Compound  Symmetry  Functional  Vibrational free energy (50 K) [meV/atom]  Vibrational free energy (100 K) [meV/atom]  Vibrational free energy (200 K) [meV/atom]  Vibrational free energy (298 K) [meV/atom]  Vibrational free energy (600 K) [meV/atom]  Vibrational free energy (1000 K) [meV/atom]
hexagonal Nb1 S2 Sn1  P6₃/mmc  r2SCAN  40  36  18  -9  -133  -356
3R-CaSi2  R-3m  r2SCAN  46  45  33  12  -92  -288
monoclinic Ca1 O6 Si2 V1  C2/c  r²SCAN+U  87  86  80  68  -3  -148
rhombohedral Cu1 In4 S8 Sn1  R3m  r2SCAN  33  28  9  -21  -154  -391
tetragonal As4 In2 Sn1 Zn1  I4̄2m  r²SCAN+rVV10  27  22  0.0  -34  -179  -432
SrV2O6  Pnma  r2SCAN  73  71  62  46  -39  -205
orthorhombic Cd1 Hg2 S2 Se1  Cmc2₁  r²SCAN+rVV10  23  15  -15  -56  -224  -507
low-temperature tetragonal La₂NiO₄  -  r²SCAN+U  50  48  35  14  -92  -289
tetragonal Ge2 Na2 Se6 Zn1  I4/mcm  r²SCAN+rVV10  26  20  -4  -40  -192  -453
monoclinic Cu2 Se1 Sn1 Te3 Zn1  Cm  r²SCAN+rVV10  23  16  -9  -46  -204  -473
monoclinic Bi1 Ru1 S1  P2₁/c  r2SCAN  38  35  19  -8  -129  -350
cubic Mn3 Ni20 P6  Fm3̄m  r2SCAN  42  39  25  1  -114  -324